formula  case  functional  remark  reaction energy per added molecule (from 0 to 0.7 per nm²) [eV]  reaction energy per added molecule (from 0.7 to 1.3 per nm²) [eV]  reaction energy per added molecule (from 1.3 to 2 per nm²) [eV]  reaction energy per added molecule (from 2 to 2.7 per nm²) [eV]  reaction energy per added molecule (from 2.7 to 3.4 per nm²) [eV]  reaction energy per added molecule (from 3.4 to 4 per nm²) [eV]
bare Cu(111) surface  inhibitor layer of aniline (bound by aniline → C6H6N* + ½ H2), supercell area of 1.48 nm²  optB88-vdW//r²SCAN+rVV10  r2SCAN+rVV10 missed its lab check on layers' densities and losses  -0.18  -0.16  -0.29  -0.38  -0.35  -0.60